Computed values

Calculations on a regular As-As bond with added NH near the interface of Al2O3 on As-terminated In0.5Ga0.5As(001) (1.2 Å into the In0.5Ga0.5As from interface 1, the upper As-terminated (001) face of In0.5Ga0.5As against Al2O3) with TASK (remark: one site in one model; one charge is only metastable; a lower structure may be missing; the passivant doesn't stay bonded at the defect; includes a wider rearrangement of the stack; the same calculation in HSE06 missed its lab check) yield a thermodynamic charge transition level ε(+2/+1) referenced to the In<sub>0.5</sub>Ga<sub>0.5</sub>As valence band maximum of -0.47 eV.